{"formula": "ScTiInAl", "sg": "I4/mmm", "case": "using the ZrScInAl cell parameters", "xc": "HSE06", "computed band gap [eV]": 0.00}